crystal, symmetry, theory, N(EF) [per eV per atom]
Y6Te3Se2S, C2/m, r2SCAN+rVV10, 0.30
Sn2In3CoLa3, P-62m, r2SCAN, 0.33
In3Rh2Mg2, C2/m, r2SCAN, 0.36
CaCu3Zn2, P6/mmm, r2SCAN, 0.35
PtPd4Nb2, C2/m, r2SCAN, 0.76
TiTa3Ga2C2, P3m1, r2SCAN, 0.36
Al5Ag, Pmmm, r2SCAN, 0.36
InRu2Mg2, Cmmm, r2SCAN, 0.35